First-principles data

1. B2 YAg (100)/tetragonal BaWO$_{4}$ (001): r2SCAN+rVV10 with HSE06 band edges (remark: this method failed a lab check: a barrier's change between two metals on one substrate) φ$_{Bn}$ 0.752 eV, φ$_{Bp}$ 5.46 eV
2. tetragonal TiAl (110)/rhombohedral Ba$_{2}$NF (0001), fit 2: r2SCAN+rVV10 with HSE06 band edges (remark: this method failed a lab check: a barrier's change between two metals on one substrate) φ$_{Bn}$ 1.10 eV, φ$_{Bp}$ 0.736 eV
3. bcc V (100)/cubic RuSi (100): r2SCAN+rVV10 with HSE06 band edges (remark: this method failed a lab check: a barrier's change between two metals on one substrate) φ$_{Bn}$ 0.427 eV, φ$_{Bp}$ 0.269 eV
4. cubic TiN (100)/tetragonal RuIn$_{3}$ (001): r2SCAN+rVV10 with HSE06 band edges (remark: this method failed a lab check: a barrier's change between two metals on one substrate) φ$_{Bn}$ 0.363 eV, φ$_{Bp}$ 0.196 eV
5. Pm-3m PrCd(100) on I41/a CaWO4(001): r2SCAN+rVV10 with HSE06 band edges (remark: this method failed a lab check: a barrier's change between two metals on one substrate; 4f levels left out) φ$_{Bn}$ 0.447 eV, φ$_{Bp}$ 5.13 eV
6. TiSi on AlGaSb2(001): r2SCAN with HSE06 band edges (remark: this method failed a lab check: a barrier's change between two contacts on one III–V crystal; this method failed a lab check: a barrier's change between two nitrides or other such compounds on Si or Ge) φ$_{Bn}$ 0.456 eV, φ$_{Bp}$ 0.392 eV
7. HfB$_{2}$ contact on InGaAs$_{2}$ (001): r2SCAN with HSE06 band edges (remark: this method failed a lab check: a barrier's change between two contacts on one III–V crystal; this method failed a lab check: a barrier's change between two nitrides or other such compounds on Si or Ge) φ$_{Bn}$ -0.0525 eV, φ$_{Bp}$ 0.571 eV
8. bcc Nb (110)/tetragonal AgAuF$_{4}$ (100): r2SCAN+rVV10 with HSE06 band edges (remark: this method failed a lab check: a barrier's change between two metals on one substrate) φ$_{Bn}$ 0.467 eV, φ$_{Bp}$ 1.83 eV
9. I41/amd Sn(100) on F-43m ScPtSb(110): r2SCAN+rVV10 with HSE06 band edges (remark: this method failed a lab check: a barrier's change between two metals on one substrate) φ$_{Bn}$ 0.837 eV, φ$_{Bp}$ -0.0602 eV
10. cubic Pd$_{3}$Sn (100)/orthorhombic YCuS$_{2}$ (100): r2SCAN+rVV10 with HSE06 band edges (remark: this method failed a lab check: a barrier's change between two metals on one substrate) φ$_{Bn}$ 1.02 eV, φ$_{Bp}$ 1.63 eV
11. fcc Pt (111)/rhombohedral RbYS$_{2}$ (0001), fit 2: r2SCAN+rVV10 with HSE06 band edges (remark: this method failed a lab check: a barrier's change between two metals on one substrate) φ$_{Bn}$ 2.90 eV, φ$_{Bp}$ 0.324 eV
12. hexagonal Ru (10$\bar{1}$0)/rhombohedral RbHoS$_{2}$ (10$\bar{1}$4), fit 2: r2SCAN+rVV10 with HSE06 band edges (remark: this method failed a lab check: a barrier's change between two metals on one substrate; 4f levels left out) φ$_{Bn}$ 0.972 eV, φ$_{Bp}$ 2.18 eV